First-principles data

HSE06 predicts that a P(Se) center in tetragonal tricobalt tetraselenide (Co3Se4) in I41/amd (substitution level 1/16) (remark: doubtful: it includes the strain energy of another functional's geometry) has a substitution energy of 0.46 eV. r2SCAN predicts that a Zn(Co) center in β-cobalt(II) pyrophosphate (substitution level 1/6) has a substitution energy of -1.21 eV. r2SCAN predicts that Cu substituting for Ta in Ta in Im-3m (1 in 32) has a substitution energy of 0.72 eV. r2SCAN gives a Ru(Rh) center in cubic CuInPdRh in F-43m (substitution level 1/8) (remark: doubtful) a substitution energy of 1.42 eV.